[r2SCAN+rVV10] β-Si3N4(0001) precovered with 6.0 F nm⁻² and 6.0 NH nm⁻², with a further 2.7 HF nm⁻² adsorbed, 1.50 nm^2 surface supercell (remark: a rebuilt layer, which a real surface needn't reach): initial-state mean Bader charge of the surface silicon atoms that go on to bond 1 added F = 3.22 e, Q_Bader (mean, after modification) of surface Si bonded to 1 added F = 3.26 e, mean Si–N back-bond length before modification, for back bonds that stay intact, surface Si bonded to 1 of the added F = 1.737 Å, mean Si–N back-bond length after modification, intact back bonds of surface Si bonded to 1 added F = 1.719 Å
[rev-vdW-DF2] an adlayer of atomic Ta on N-terminated ε-TaN(10-11), 1.12 nm² cell (remark: at best metastable in rev-vdW-DF2): work function for an areal density of 15.2 adsorbates per nm² = 4.20 eV, mean Bader charge per adsorbate at 15.2 per nm² = 0.20 e, work function for an areal density of 16.1 adsorbates per nm² = 4.42 eV, mean Bader charge per adsorbate at 16.1 per nm² = 0.16 e
[DFT (r2SCAN)] amorphous indium gallium zinc oxide with an atomic ratio of In:Ga:Zn = 2:1:3, O atom (neighbours Zn at 2.10 Å (which has 5 O), In at 2.20 Å (5 O), In at 2.27 Å (5 O), In at 2.33 Å (6 O); 2.66 Å from the defect) at an O vacancy (charge +2; the missing O was bonded to 2 In and 2 Zn; nearest metals Zn at 2.5 Å, Zn at 2.5 Å, In at 2.5 Å, In at 3.0 Å and Zn at 3.1 Å) (remark: not checked against measurements; a learned potential made the glass; without the cell's charged background, about 0.2 eV higher per unit of positive charge; with the core hole its sign may differ): O 1s binding energy shift without final-state effects, relative to the O average in the defect-free film = 0.35 eV, O 1s binding energy shift in the initial-state approximation, relative to the same atom without the defect = 0.60 eV
[hybrid DFT (HSE06)] monoclinic hafnium oxide [P2_1/c], Te substituting for O, 4-fold Hf-coordinated O site, mean distance 2.20 Å, total magnetic moment 1 μB for q = +3 and 0 μB for q = +2, metastable configuration for q = +2 (remark: it has rearranged away from the named sites; one charge is never the lowest (negative U); the host also self-traps holes; such energies were too low in their lab check): vertical emission energy for radiative capture of a hole by the defect in charge state +2 = 1.20 eV, vertical optical transition energy for hole ionization at q = +3 = 3.71 eV
[HSE06-D3(BJ)//r2SCAN+rVV10] fluorine-terminated silicon (111) with one Si-F bond per top-layer atom, etch step (*Si)3SiF + H2O(g) → (*Si)2SiF(OH) + *SiH (H2O breaking the Si-Si back bond), supercell cross-section 1.15 nm² (remark: r2SCAN+rVV10 missed its lab check on barriers): E_act (adsorbed reactants → TS) = 1.52 eV, transition-state energy relative to the separated reactants = 1.34 eV, Ea,rev = 1.50 eV, overall activation energy (maximum energy increase from any state to any subsequent state) = 1.52 eV
[LAK on r2SCAN geometries] amorphous InGaZnO4 (cooled at 3 K/ps), O atom (bonded to 1 In, 1 Ga and 1 Zn at 1.82 to 2.12 Å), defect-free, quenched sample 5 (remark: such values missed their lab check; a learned potential made the glass): ¹⁷O NMR quadrupolar coupling parameter C_Q = 3.45 MHz
[TASK on r2SCAN geometries] β-Ga2O3 (space group C2/m) doped with 3.2×10²¹ cm⁻³ In (8.33% substitution on the Ga sublattice), periodic neutral impurity centers, 6 O in the first coordination shell, pristine r2SCAN lattice vectors, non-SOC calculation (remark: not checked against measurements): calculated band gap Eg of the undoped host = 4.060 eV, calculated E_LUMO − E_HOMO of the doped cell over the sampled k-points = 4.105 eV
[ωB97X-D3(BJ)] gaseous Sc(NH2)3⁻, doublet, anion of: triamidoscandium (remark: the ion is at best metastable): Sc–N distance (center to ligand) = 2.043 Å, θ_min(N–Sc–N) = 112 °, largest angle subtended at Sc by two N atoms = 113 °
[ωB97M-V//ωB97X-D3(BJ)] the gas-phase dissociation In(NCO)3⁻ → In(NCO)2⁻ + NCO (remark: not checked against measurements): E_diss at 0 K = 2.76 eV
[RPA@PBEsol//r2SCAN+rVV10] AlCl3/H(1 ML, fcc)/Ru(0001), not dissociated, surface concentration 0.99E14 cm-2 (remark: not checked against measurements; counts from the monomer, though the vapour can be largely dimers): binding energy to the surface (negative if bound) = -0.40 eV
[HSE06 on r2SCAN+rVV10 geometries] Pca2₁ ZrO2 with Ce on 12.5% of cation sites, the dopants filling neighbouring cation planes one after another along b, Zr28Ce4O64 periodic cell, no epitaxial constraint, relaxed lattice (remark: not checked against measurements): calculated VBM–CBM gap (counting any defect levels) = 3.9 eV
[rev-vdW-DF2] reaction Ti(CH3CH(CH3)O)4(g) + 3/2 [AlH(CH3)2]2(g) → Al3Ti(s) + 4 CH3C(CH3)O(g) + 3/4 C2H4(g) + 2 H2(g) + 9/2 CH4(g) (remark: this method missed its lab check, putting depositions too far uphill): reaction energy (electronic) = 4.33 eV, Gibbs free energy change at 200 °C for gaseous reactants and products each at 1 bar = -1.72 eV, Gibbs free energy change at 300 °C for gaseous reactants and products each at 1 bar = -2.86 eV, Gibbs free energy change at 400 °C for gaseous reactants and products each at 1 bar = -3.99 eV
[PBE0-D3(BJ) on r2SCAN+rVV10 geometries] amorphous HfSiO4, reaction Si-O + H2 → Si-H + H-O of one molecule with one Si-O bond, at one 1.62 Å bond picked for a low transition state, with the attacked Si bonded to 4 O, and the leaving O to 1 Si and 2 Hf at angles of 98° and 155° to the bond (remark: a learned potential made the glass; the attacked bond doesn't fully break): calculated Eg(Γ) at the transition state = 6.17 eV, calculated Γ-point band gap of the product supercell = 6.66 eV
[HSE06 on r2SCAN geometries] Sc atom dissolved interstitially in amorphous SiO2, charge state +3, EF at midgap, averaged over the lowest-energy site of each cell (remark: not checked against measurements; a learned potential made the glass): formation energy with μ_Sc set to the energy of an isolated Sc atom = -2.74 eV
[r2SCAN ΔSCF on r2SCAN+rVV10 geometries] α-cristobalite SiO2 (101) with silanol number αOH = 4.9 nm⁻² (single silanols), C atom (in C10H31N5Ta; bonded to 3 H and N; one of 10 alike) of reacted Ta(NMe2)5 (turned into C10H31N5Ta (with H from the slab, on O)), surface coverage 0.61 nm⁻² (remark: not checked against measurements; other products may be lower): core-level C 1s binding-energy shift (relative to C bonded to 3 H and N in gaseous Ta(NMe2)5) = -0.03 eV, initial-state part of the C 1s shift (relative to C bonded to 3 H and N in gaseous Ta(NMe2)5) = 0.55 eV, final-state (screening) part of the C 1s shift (relative to C bonded to 3 H and N in gaseous Ta(NMe2)5) = -0.58 eV
[B2GP-PLYP-D3(BJ)//ωB97X-D3(BJ)] the gas-phase dissociative ionization e⁻ + AsO2(OH) → AsO(OH) + O⁺ + 2 e⁻ (remark: not checked against measurements): Eth (thermochemical, 0 K) = 16.46 eV